{"compound": "AuAg2Ca3PSb2", "space_group": "Amm2", "method": "PET-OMat-S (machine-learned potential)", "remark": "doubtful: the cell and its end members may not have kept one structure", "energy of mixing from Ca3Ag3PSb2 and Ca3Au3PSb2 in the P-62m structure [meV/atom]": 0.532}